[r²SCAN] RbCo2P2 in I4/mmm: density of states N(E) averaged over approximately E_F ± 0.2 eV = 0.432 states/eV per atom
[r²SCAN] tetragonal YCuGa2Al4 in P4/mmm: density of states N(E) averaged over approximately E_F ± 0.2 eV = 0.246 states/eV per atom
[GLLB-SC] orthorhombic ordered Mg0.25Cd0.75Se0.5Te0.5 in Cmm2: directionally averaged hole effective mass (harmonic mean) = 0.320 m0
[HISS+SOC] orthorhombic Ba4BiAsO8 in Cmmm, +0.75% strain applied along the [100] axis: calculated direct gap E_g,dir = 3.515 eV, strain-induced change in total energy = 0.405 meV per atom, uniaxial stress (tension positive) = 1.038 GPa
[r²SCAN] hexagonal molybdenum mononitride in P6_3/mmc: density of states N(E) averaged over approximately E_F ± 0.2 eV = 0.355 states/eV per atom
[r²SCAN] monoclinic CaGa2SiPN3 in Cm: density ρ = 4.210 g/cm^3, average nearest-neighbor distance = 1.929 Å, unit-cell edge length a = 7.106 Å, unit-cell edge length b = 7.254 Å, c-axis length = 5.383 Å, lattice parameter β (conventional cell) = 127.1 deg
[r2SCAN+D3(BJ)] InSiS3 in P-31m, +0.5% biaxial strain in the (0001) plane (remark: without LO-TO splitting): top zone-centre optical mode = 591 cm^-1
[WC] orthorhombic LuO2 in Immm: calculated E_gap = 2.9 eV
[HSE06] tetragonal ordered YOCl0.5Br0.5 in P4mm, at the lattice parameters of La2O2ClBr: calculated E_gap = 5.5 eV
[evGW0@r2SCAN] cubic ordered Ge0.5Si2.5N4 in F-43m, P = 2 GPa: calculated direct gap E_g,dir = 5.216 eV
[EV93] SbAsN6 in R3, +1.5% uniaxial strain along [11-20]: calculated direct gap E_g,dir = 1.207 eV
[sX-LDA] orthorhombic ordered Ga0.5Al0.5P0.5Sb0.5 in Pmm2: calculated E_gap = 0.6 eV
[PBEsol] monoclinic ordered In0.5Al0.25Ga0.25P0.5Sb0.5 in Cm, (010) plane strained biaxially by -0.8% (remark: without LO-TO splitting): top zone-centre optical mode = 370 cm^-1
[vdW-DF-C09] tetragonal AlGaSe5 in I-4: bulk modulus = 31 GPa
[PBEsol] cubic PdCuGa2 in Fm-3m: formation energy from the elements = -0.3 eV/atom
[HSE06] ZnSnSb2 in R3m: calculated E_gap = 0.0 eV; vs lab value: ZnSnSb2 (phase not stated): band gap 0.4 eV (298 K)